At the HSE06 on r2SCAN geometries level, the O atom (of those within 4 Å) whose 1s level changes most at an O vacancy (charge 0) in non-crystalline InGaZnO₄ (remark: such values missed their lab check; a learned potential made the glass; some sites may ionize in a larger cell; some sites include a lasting rearrangement of the glass) shows a size of the quadrupole coupling C_Q of ¹⁷O (mean over 64 sites) of 3.73 MHz, a size of the quadrupole coupling C_Q of ¹⁷O (lowest of 64 sites) of 0.90 MHz, a size of the quadrupole coupling C_Q of ¹⁷O (highest of 64 sites) of 6.64 MHz, a scatter (1σ) of the size of the quadrupole coupling C_Q of ¹⁷O (over 64 sites) of 1.31 MHz, a size of the quadrupole coupling C_Q of ¹⁷O (mean over the 3 sites where it's bonded to 2 Ga and 1 Zn) of 5.46 MHz and a size of the quadrupole coupling C_Q of ¹⁷O (mean over the 6 sites where it's bonded to 1 Ga and 2 Zn) of 4.06 MHz.
According to LAK on r2SCAN geometries, the O atom (of those within 4 Å) whose 1s level changes most at an O vacancy holding one H (charge +1) in amorphous InGaO_x (In/Ga = 2/1) (remark: such values missed their lab check; a learned potential made the glass; some sites include a lasting rearrangement of the glass) has a size of the quadrupole coupling C_Q of ¹⁷O (mean over 5 sites) of 3.79 MHz, a size of the quadrupole coupling C_Q of ¹⁷O (lowest of 5 sites) of 2.69 MHz, a size of the quadrupole coupling C_Q of ¹⁷O (highest of 5 sites) of 4.81 MHz and a scatter (1σ) of the size of the quadrupole coupling C_Q of ¹⁷O (over 5 sites) of 1.02 MHz.